Calculated properties

With DFT (r2SCAN), we obtain for Ni-Si-Ta amorphous alloy (27 at.% Si and 5 at.% Ta, balance Ni) (remark: a learned potential made the glass; this method failed its lab check) a total thermal conductivity k (100 K) of 2.19 W/m·K, a total thermal conductivity k (150 K) of 3.15 W/m·K, a total thermal conductivity k (200 K) of 4.06 W/m·K, a total thermal conductivity k (250 K) of 4.94 W/m·K, a total thermal conductivity k (400 K) of 7.52 W/m·K and a total thermal conductivity k (500 K) of 9.22 W/m·K.